First-principles data

When scheelite-type lutetium arsenate is calculated with r2SCAN+D3(BJ) (remark: doubtful: it includes the strain energy of another functional's geometry), the formation energy from the elements is -2.62 eV/atom. When vanadium molybdenum silicide (VMoSi$_{4}$) (space group C2/m, No. 12) is calculated with DFT-PBEsol, the electrical resistivity at 300 K is 16.6 uOhm cm. We ran DFT-PBEsol on sodium lanthanum bismuth sulfide (Na$_{2}$LaBiS$_{4}$) (space group P2/m, No. 10) (+0.5% uniaxial strain along [100]) and found that its frequency of the lowest Γ-point optical mode (negative values denote imaginary frequencies) is 54.33 cm^-1, its direction-averaged optical dielectric constant is 6.659 and its mean long-wavelength refractive index is 2.580. We ran SevenNet-l3i5 (machine-learned potential) on NaLiSeO$_{4}$ (space group I$\bar{4}$, No. 82) and found that its V/N is 15.7 A^3/atom. When L10 NiFe (+0.5% biaxial strain in the (110) plane) is calculated with DFT (r2SCAN) (remark: doubtful), the mean magnitude of the group velocity on the Fermi surface is 4.922 10⁵ m/s. When tantalum ruthenium nitride (Ta$_{3}$RuN$_{4}$) (space group P$\bar{6}$m2, No. 187) is calculated with DFT-PBEsol, the frequency of the lowest Γ-point optical mode (negative values denote imaginary frequencies) is -184.4 cm^-1. We ran TM on MgIr$_{2}$Ga intermetallic (space group P4/mmm, No. 123) and found that its formation energy from the elements is -0.46 eV/atom. When thorium nitride iodide (space group P4/nmm, No. 129) is calculated with r2SCAN+rVV10, the formation energy from the elements is -2.20 eV/atom. When ruthenium palladium silicide (RuPdSi$_{2}$) (space group Pmc2$_{1}$, No. 26) is calculated with PET-OMat-S (machine-learned potential), the formation energy from the elements is -0.59 eV/atom. We ran DFT (r2SCAN) on cesium rubidium indium iodide (Cs$_{2}$RbInI$_{4}$) (space group P2/m, No. 10) and found that its unit-cell parameter a is 9.157 Å, its b lattice parameter is 5.291 Å, its length of lattice vector c is 9.187 Å, its ρ is 3.851 g/cm^3, its nearest-neighbor distance averaged over all atoms is 3.671 Å and its angle β between the conventional lattice vectors a and c is 109.4 deg. We ran PBEsol+DMFT on scandium vanadium boride (ScV$_{2}$B$_{6}$) (space group P6/mmm, No. 191) and found that its maximum dynamically screened moment of a d shell in the paramagnetic state is 0.147 μ_B, its largest instantaneous d-electron local moment is 1.782 μ_B and its mass enhancement m*/m is 1.192. We ran DFT (r2SCAN) on ordered Mg$_{0.5}$Hg$_{0.5}$PbTe$_{2}$ (space group Pm, No. 6) and found that its formation energy from the elements is -0.48 eV/atom.